First-principles data

MgZr$_2$Pd$_3$ (P4/mmm)
functional: LDA+SOC
electronic DOS in a window of about ±0.2 eV centered on the Fermi energy: 0.845 states/eV per atom

NiAs-type TiSe (P63/mmc), +1% biaxial strain in the (11-20) plane
functional: HISS
remark: without LO-TO splitting
highest phonon wavenumber at q = 0 (without LO–TO splitting): 288 1/cm

Sn$_5$Si$_2$C (P3m1)
functional: HSE06
volume: 26.0 Å³/atom

FePtNi2N (P4/mmm)
functional: HSE06
remark: not the ground state
magnetic moment: 0.36 μB per atom